First-principles data

r²SCAN+rVV10 on rev-vdW-DF2 geometries gives an ordered monolayer of the thiol C11H24S (R-SH → RS* + ½ H2, R = undecyl) on unmodified RuAl (110) surface (remark: not checked against measurements; r2SCAN+rVV10's magnetism here may be an artefact; a small difference, which magnifies errors) a ΔE_rxn per additional molecule for a coverage change from 3.19 to 3.99 nm⁻² (exothermic if negative) of -3.4 eV and a ΔE_rxn per additional molecule for a coverage change from 3.99 to 5.32 nm⁻² (exothermic if negative) of -2.4 eV.
HISS gives a Si dangling bond (backed by three N) with added F near the interface of Si3N4 on the polar faces of GaN (1.0 Å into the amorphous Si3N4 from interface 2, the N face, (000-1), of GaN against Si3N4) (remark: one site in one model; a metastable level in HSE06; the glass itself may hold the carrier; a lower structure may be missing; the carrier is trapped on other atoms nearby; the same calculation in HSE06 missed its lab check) an E(+1/0) − EV, with EV of GaN of 0.90 eV.
RPBE predicts that a single Ir adatom at a B step (with a triangular microfacet) of fcc Co(111) (remark: the adatom is metastable, as it's lower once it enters or rearranges the surface) has a nearest-neighbor Co distance at the step foot of 2.48 angstrom, a Bader atomic charge at the step foot of -0.55 e and a magnitude of the Hirshfeld spin moment at the step's foot of 1.25 Bohr magnetons.
rev-vdW-DF2 predicts that the band of the bend of OH bonded to two Hf (mixed with the symmetric Hf-O stretch of OH bonded to two Hf; antisymmetric Hf-O stretch of O bonded to four Hf; the 7th highest in wavenumber of 7 such; one mode per cell) at the reacting site before the step O-H* + O-Hf(OH)3* → (O)2Hf(OH)2* + H2O (earlier: HfCl4 binds at O-H and loses Cl as HCl, then H2O replaces the grafted group's Cl with OH, releasing HCl (three times)) on hydroxylated monoclinic HfO2(-111), with 2.3 terminal OH and 2.3 bridging OH per nm² (1.3 nm² cell) (remark: such values missed their lab check in r2SCAN+rVV10; less sure, as it couples to atoms that were held) has a vibrational frequency in the harmonic approximation of 402 cm^-1.